Computed values

BiGaO3 (#8) / DFT-r2SCAN / E_f -1.7 eV per atom
rubidium cyanate (RbOCN) (#46) / DFT-r2SCAN / atomic volume 18 Å³/atom
Sm2Zn7 (#63) / DFT-PBE (remark: 4f moments left out) / magnetic moment per atom 0.0 μB per atom
Cu5Sn2Te7 (#5) / DFT-PBE / theoretical energy gap 0.0 eV
Ba2GdAlO5 (P21/m) / DFT-r2SCAN / E_f -3.3 eV per atom
Sr2CrRuO6 (Cmc21) / DFT-HSE06 / bandgap calculated with the HSE06 hybrid functional 1.97 eV
Ta3C2N (#160) / DFT-r2SCAN / atomic volume 11 Å³/atom
Cs5KS2 (I4/mcm) / DFT-PBE / magnetic moment per atom 0.0 μB per atom
LiCrTe2 (P-3m1) / DFT-r2SCAN / theoretical minimum direct band gap 0.90 eV
Na4BaO3 (#44) / DFT-r2SCAN / atomic volume 18 Å³/atom
Pd2SeS3 (#9) / optB86b-vdW / atomic volume 21 Å³/atom
BaCrAlP2 (#131) / DFT-r2SCAN / largest atomic magnetic moment 3.18 μB / net magnetization 0.00 T / FM stabilisation energy against the most favourable competing order -271 meV per magnetic atom